Simulation summary

MoRu3 (space group #194) by DFT (r2SCAN) -> absorption of a small sphere in water (400 to 700 nm) 5.9 μm²/μm³, absorption of a small sphere in water (700 to 1350 nm) 3.0 μm²/μm³
Ca2CeHfN4 (space group #10) by DFT (r2SCAN) -> electron density of states mass 0.90 m_e, effective density of conduction states at 300 K 2.1e+19 per cm³, distance to the next conduction band 0.04 eV, hole mass 0.68 m_e, hole density of states mass 0.74 m_e, effective density of valence states at 300 K 1.6e+19 per cm³
GaVO3 (space group #194) by r2SCAN+U -> net moment 0.4 μB/atom
Ba3Sb2O (space group #55) by r2SCAN+rVV10 -> field gradient Vzz (O) -1.39 ×10²¹ V/m², field gradient's asymmetry (O) 0.81, quadrupole coupling size (O) 0.862 MHz, highest NQR line (O) 0.235 MHz
Ba4SrMo3O12 (space group #71) by r2SCAN+U shifted to the HSE06 gap -> refractive index at long wavelengths 2.41, electronic permittivity 5.82, refractive index at 589 nm 2.39, birefringence at long wavelengths 0.031, birefringence at 589 nm 0.534, onset of direct absorption at 1 per μm 1.58 eV
Ni2InSn2 (space group #59) by DFT (r2SCAN) -> permittivity at 633 nm (ε1) -8.2, permittivity at 633 nm (ε2) 25
ZnSnSbAs (space group #160) by r2SCAN+rVV10 -> elastic constant (C11) 104 GPa, elastic constant (C12) 33.9 GPa, elastic constant (C13) 24.2 GPa, elastic constant (C33) 97.1 GPa, elastic constant (C44) 20.8 GPa, elastic constant (C14) -7.2 GPa
La3TiN4 (space group Pmn21) by DFT (r2SCAN) -> electrons per atom (filled shells, N 2p) 4.0, band centre from the Fermi level (filled shells, N 2p) -3.60 eV